{"formula": "K4Ca2As2Te", "sg": "I4/mmm", "case": "start: HSE06", "xc": "derived from G0W0@HSE06", "G₀W₀ quasiparticle gap opening relative to HSE06 [eV]": 0.71}
{"formula": "Re2Na7N7", "sg": "P-1", "case": "spin polarization neglected", "xc": "r2SCAN", "ΔH_f [eV/atom]": -0.35}
{"formula": "NaPbLaF6", "sg": "P3", "xc": "r²SCAN+rVV10", "net spin moment [μB/atom]": 0.00}
{"formula": "TlAl2AsO6", "sg": "P312", "xc": "PBEsol", "fraction of the positive thermal expansion canceled by negative-Grüneisen modes at 300 K (PBEsol) [%]": 0.0}